First-principles data

gaseous SeMe(tBu), name: (tert-butyl)(methyl)selenium
functional: ωB97M-V//ωB97X-D3(BJ)
remark: not checked against measurements; spin-contaminated; the ion is at best metastable
vertical detachment energy of the anion (weakly bound fragments): 1.93 eV

the aqueous conversion of [Zn(C5H7NO4)(H2O)3] (trigonal bipyramidal, singlet, ligand bound by 1 amine N and 1 carboxyl O) to [Zn(C5H7NO4)(H2O)] (tetrahedral, singlet, ligand bound by 1 amine N and 2 carboxyl O), balanced by liquid water; ligand, in any protonation state: L-glutamate
functional: LC-ωPBE-D3(BJ)/SMD//B3LYP-D4 with no outer waters
remark: not checked against measurements
ΔG° at 25 °C: -11.2 kJ mol⁻¹

CF2 adsorbed on hydroxylated MgO(111), with 13.1 bridging OH per nm², coverage 1.09 per nm², intact
functional: r²SCAN+rVV10
remark: at best metastable, as a reacted form is lower in r2SCAN+rVV10
shortest C-O bond length between adsorbate and surface: 1.49 Å
min. d(H···F), H-bond with surface O-H as the donor: 2.19 Å
maximum adsorption-induced C–F bond length change: 0.114 Å

the gas-phase protolysis SiCl(CH3)3 + CH3CH2OH → Si(CH3)3(OCH2CH3) + HCl
functional: ωB97X-D3(BJ)
ΔS‡(298 K, 1 bar) relative to separated reactants on the singlet surface: -179.0 J/(mol K)
ZPE correction to the singlet barrier height measured from the isolated reactants: 8.4 kJ mol⁻¹

interstitial F near the interface of amorphous Al2O3 on amorphous InGaZn4O7, 0.1 Å into the amorphous Al2O3 from interface 1, bonded to 1 Al + 1 Zn at charge +1, bonded to 2 Al at charge -1
functional: HISS
remark: one site in one model; includes a wider rearrangement of the stack; involves a charge at which the stack's own anions bond to each other; the defect moves or rebonds away from this site; not converged with the cell's size; the same calculation in HSE06 missed its lab check
ε(+1/-1) − E_VBM, a-InGaZn4O7: 1.25 eV

reaction Ru(acac)(CO)2* → Ru(CO)2* + acac* on Al/Ru-terminated RuAl(110), acac: acetylacetonate
functional: harmonic transition-state theory on r²SCAN+rVV10//rev-vdW-DF2
remark: the same calculation in rev-vdW-DF2 missed its lab check on barriers; DFT didn't follow the whole path; the slab's lower magnetic state isn't used
log₁₀ of the forward rate constant kf (s⁻¹) at 200 °C: 4.1
log₁₀ of the forward rate constant kf (s⁻¹) at 300 °C: 5.6
log₁₀ of the forward rate constant kf (s⁻¹) at 400 °C: 6.6
log10 of the reverse rate constant in s⁻¹ at 300 °C, per site at unit coverages: 2.2

subsurface F interstitial in CoAl(110) (Al/Co termination), F coverage 4.4 atoms/nm² (3 per cell), most weakly bound atom at its most stable subsurface site within 2.15 Å of the surface, the rest staying adsorbed
functional: r²SCAN+rVV10 on rescaled rev-vdW-DF2 geometries
remark: the same calculation in rev-vdW-DF2 missed its lab check on pure metals; the slab may have a lower magnetic state
ΔE vs. F(ads): 4.79 eV

hydrolysis of the Si–O bond of Si(CH3)(OH)2-OSiH3 (a low-k organosilicate cluster model) in aqueous solution, no extra explicit H2O, [etchant] = 1 M, associative mechanism
functional: ωB97M-V/SMD//B3LYP-D4
remark: this method missed its lab check
gas-phase electronic contribution to the activation free energy at 25 °C: 116.9 kJ mol⁻¹
implicit solvation contribution to the free energy barrier at 25 °C: -0.1 kJ mol⁻¹
ΔZPE‡ at 25 °C: 6.1 kJ mol⁻¹
thermal correction to ΔH‡ at 25 °C (ZPE not included): -4.8 kJ mol⁻¹
entropy term (-TΔS) of the free energy barrier at 25 °C: 32.4 kJ mol⁻¹

amorphous Ga-Zn-O with Ga:Zn = 5:1, O atom (of a hydroxyl; neighbours Ga at 1.89 Å (which has 4 O), Zn at 2.02 Å (4 O), Zn at 2.20 Å (5 O); H at 1.007 Å; 1.01 Å from the defect) at interstitial H (charge +1; as a hydroxyl; nearest metals Ga at 2.4 Å, Zn at 2.5 Å, Zn at 2.5 Å, Ga at 2.6 Å and Ga at 2.8 Å)
functional: r²SCAN with half a core hole
remark: such values missed their lab check; a learned potential made the glass
O K-edge absorption onset shift relative to the same atom without the defect: 2.07 eV
O K-edge XAS spectral centroid relative to that of the same atom in the absence of the defect: 1.34 eV

Cl-doped CdTe (F-43m, 2.3×10²⁰ cm⁻³, 1.56% of Te sites substituted), non-SOC calculation, ordered array of charge-neutral dopants, undoped r2SCAN+rVV10 cell parameters
functional: LAK on r²SCAN geometries
remark: not checked against measurements
εF − εc for rigid undoped-host bands at matched electron concentration: 0.747 eV
DOS at the Fermi level in the rigid-band approximation (undoped host, same electron density): 7.1e+20 per eV per cm³

non-crystalline In–Ga–Zn oxide with [In]:[Ga]:[Zn] = 4:1:1, In atom (neighbours O at 2.14, 2.16, 2.16, 2.21, 2.34 and 2.39 Å; nearest metal Zn at 3.07 Å; 2.65 Å from the defect) at interstitial H (charge +1; as a hydroxyl; nearest metals In at 2.5 Å, In at 2.6 Å, In at 2.6 Å, In at 2.7 Å and Ga at 2.8 Å)
functional: LAK on r²SCAN geometries
remark: such values missed their lab check, which had only other elements; a learned potential made the glass
C_Q(¹¹⁵In): 240 MHz
asymmetry parameter of the nuclear quadrupole interaction: 0.50

gaseous CFCl, name: chlorofluoromethylene
functional: G0W0@ωB97X-D3(BJ)//ωB97X-D3(BJ)
remark: not checked against measurements
electron binding energy of occupied level 7, numbered downward from the highest with degenerate levels taken together: 22.5 eV
electron binding energy of occupied level 8, numbered downward from the highest with degenerate levels taken together: 27.2 eV
electron binding energy of occupied level 9, numbered downward from the highest with degenerate levels taken together: 40.3 eV

clean m-HfO2(-111), Si atom (in C4H13N2Si; bonded to H and 2 N, and to O of the surface) of the adsorbed product of the step SiH(NMe2)3 → SiH(NMe2)2* + NMe2*, areal coverage of 0.76 per square nanometer
functional: r²SCAN ΔSCF on r²SCAN+rVV10 geometries
remark: not checked against measurements; the product may have lower forms
Si 2p3/2 core-electron binding-energy shift relative to Si with H and 3 N neighbours in gas-phase SiH(NMe2)3: 1.37 eV
initial-state part of the Si 2p3/2 shift (relative to Si bonded to H and 3 N in gaseous SiH(NMe2)3): 2.44 eV
final-state (screening) part of the Si 2p3/2 shift (relative to Si bonded to H and 3 N in gaseous SiH(NMe2)3): -1.07 eV

aqueous conversion of [Zn(C5H10NO2S)(H2O)3]⁺ (octahedral, singlet, ligand bound by 1 amine N, 1 carboxyl O and 1 thioether S) to [Zn(C5H10NO2S)(H2O)2]⁺ (square pyramidal, singlet, ligand bound by 1 amine N, 1 carboxyl O and 1 thioether S), balanced by liquid water; ligand, in any protonation state: L-methioninate
functional: r²SCAN-D4/SMD//B3LYP-D4 with no outer waters
remark: not checked against measurements
ΔG° at 25 °C: 5.0 kJ mol⁻¹

H abstraction from adsorbed AlH3(N(CH3)3) to give adsorbed AlH2(N(CH3)3) and adsorbed H on Ru(0001) with 9.8 O nm⁻² preadsorbed, 1.02 nm² of surface per periodic cell
functional: optB88-vdW//rev-vdW-DF2
remark: the same calculation in rev-vdW-DF2 missed its lab check on clean surfaces' barriers; the layer rearranges into a higher form than its reference, and a lower one may exist; any barrier to entering the layer is left out
Ea,app (from the gas-phase reactant): -2.99 eV

a single Al adatom on monolayer h-BN under 1.5% of biaxial tension
functional: rev-vdW-DF2
remark: the same calculation in r2SCAN+rVV10 missed its lab check on barriers
lowest hopping diffusion barrier: 0.045 eV